Simulation summary

compound; space group; functional; remark; maximum zone-center phonon frequency (no LO-TO splitting) [1/cm]
Ba₅Se₄Te; Immm, no. 71; DFT (r2SCAN); without LO-TO splitting; 149